First-principles data

monoclinic Cd$_{6}$SeTe$_{5}$ (Cm); PBEsol; mean interatomic distance between cadmium and its 4 nearest neighbouring atoms 2.784 angstrom
tetragonal NaAlSi (P4/nmm); AM05 (remark: doubtful: it includes the strain energy of another functional's geometry); ΔH$_{f}$ -0.1 eV/atom
orthorhombic ZnAs (Pbca), (010) surface, 11.0 Å slab; PBE; surface energy per unit area 0.5 J m-2
InGa2Sb3 (I-4m2), (100) surface, 6.6 Å film; PBEsol+D3(BJ); electron affinity (EA) 4.4 eV
rhombohedral AuAg (R$\bar{3}$m); SevenNet-0 (machine-learned potential); ΔH$_{f}$ 0.0 eV/atom; vs experimental value: Ag0.5Au0.5 (alloy, Fm-3m): formation enthalpy = -0.0412 eV/atom (solid solution)
cubic VAg$_{3}$ (Pm$\bar{3}$m), (111) surface, 7.2 Å slab; PBE; electronic DOS in a window of about ±0.2 eV centered on the Fermi energy 0.975 states/eV per atom; spin polarization near the Fermi level 73.36 %; maximum site-projected spin moment 2.821 Bohr magnetons
scheelite-type HfGeO$_{4}$, neutral germanium antisite on the hafnium site, pure-element reservoirs, 24-atom supercell; PBEsol (remark: doubtful); energy of formation 7.8 eV
alpha-cristobalite SiO2 (P41212), neutral Si vacancy, 24-atom cell; PBEsol; total spin moment m$_{s}$ of the cell 4 Bohr magnetons; maximum site-projected spin moment 0.723 Bohr magnetons
rocksalt CrN (Fm$\bar{3}$m), (110) surface, 4.3 Å slab; PBEsol (remark: not the ground state); electronic DOS in a window of about ±0.2 eV centered on the Fermi energy 0.850 states/eV per atom; spin polarization near the Fermi level 49.17 %; maximum site-projected spin moment 2.205 Bohr magnetons
monoclinic Co$_{2}$NiSi$_{6}$ (C2/m), neutral hydrogen interstitial, 36-site supercell; PBE; largest displacement of a host atom 0.111 angstrom
rhombohedral RuCu (R$\bar{3}$m); AM05; electronic DOS in a window of about ±0.4 eV centered on the Fermi energy 1.060 states/eV per atom
rocksalt CaO (Fm$\bar{3}$m), (110) surface, 6.8 Å slab; PBE+D3(BJ); valence band maximum below the vacuum level 3.7 eV
rhombohedral FePd (R$\bar{3}$m), (11$\bar{2}$0) surface, 4.0 Å slab; PBEsol; magnetic moment 1.7 μ_B/atom
permingeatite (Cu$_{3}$SbSe$_{4}$), tin substituting for antimony, substitution level 1/4; r²SCAN; lattice parameter a 5.651 angstrom; length of lattice vector c 11.30 angstrom; avg. dopant–NN distance (4 neighbors) 2.579 angstrom; relative variation of the volume per atom -0.399 %
cubic Cs$_{2}$PtF$_{6}$ (Fm$\bar{3}$m); B3LYP; computed largest energy gap near the Fermi level 5.218 eV; computed energy gap between occupied and unoccupied states 5.218 eV
triclinic Y$_{2}$TaNbO$_{8}$ (P1); LAK (remark: doubtful: it includes the strain energy of another functional's geometry); ΔH$_{f}$ -3.5 eV/atom
cubic ordered Si$_{0.5}$Sn$_{0.125}$Ge$_{0.375}$ (P$\bar{4}$3m); PET-OMAD-S (machine-learned potential); B$_{0}$ 71 GPa
hexagonal LiMgPt$_{4}$ (P$\bar{6}$), neutral magnesium antisite on the lithium site, pure-element reservoirs, 36-atom supercell; PBE (remark: doubtful: it includes the strain energy of another functional's geometry); energy of formation 0.1 eV
rhombohedral Mg$_{2}$GeHfO$_{6}$ (R3), neutral germanium vacancy, 40-site supercell; PBEsol; total spin moment m$_{s}$ of the cell 4 Bohr magnetons; maximum site-projected spin moment 0.487 Bohr magnetons
rhombohedral In$_{4}$Ga$_{3}$PAs$_{6}$ (R3m); SevenNet-0 (machine-learned potential); elastic stiffness c44 18.78 GPa; ν$_{H}$ 0.311; empirical Vickers hardness estimate 3.221 GPa
monoclinic Ga$_{3}$Al$_{3}$As$_{3}$Bi$_{2}$Sb (Cm), (010) surface, 12.8 Å slab; PBE; electron affinity (EA) 3.9 eV
orthorhombic NbVO$_{5}$ (Pmn2$_{1}$), (100) surface, 3.7 Å slab; SevenNet-l3i5 (machine-learned potential); surface energy per unit area 0.5 J m-2
tetragonal WMoN (I$\bar{4}$m2); r²SCAN; computed band gap 0.0 eV
trigonal ordered Cd$_{0.5}$Zn$_{0.5}$Te (P3m1), (11$\bar{2}$0) surface, 8.8 Å slab; PBEsol; computed minimum direct energy gap 1.839 eV
SiSn (Cm), neutral O interstitial, 30-atom cell; PBEsol; largest displacement of a host atom 0.402 angstrom
orthorhombic TaNbMo$_{2}$P$_{4}$ (Amm2), lead substituting for molybdenum (site 1 of 2), substitution level 1/6; PBE (remark: doubtful: it relaxed to a cell whose proportions differ from the given one's by over 8%); electronic DOS in a window of about ±0.4 eV centered on the Fermi energy 0.454 states/eV per atom
TiTaSi2 (P-6m2), (010) surface, 8.7 Å film; vdW-DF-cx; WF 3.3 eV
AlWRu (P3m1), (11-20) surface, 7.1 Å film; PBE; WF 4.2 eV
hexagonal Na$_{3}$Ba$_{3}$BiP$_{2}$ (P$\bar{6}$); PBE+D3(BJ); harmonic mean of the directional hole effective masses 0.218 m_0
M'-type LuTaO$_{4}$; PBEsol; ΔH$_{f}$ -3.4 eV/atom
orthorhombic Si$_{2}$GeO$_{6}$ (C222); r²SCAN; computed band gap 5.4 eV
rhombohedral ZnSiAsBi (R3m), phosphorus substituting for arsenic, substitution level 1/7; PBEsol; lattice parameter a 4.149 angstrom; length of lattice vector c 20.45 angstrom; avg. dopant–NN distance (4 neighbors) 2.316 angstrom; relative variation of the volume per atom -0.825 %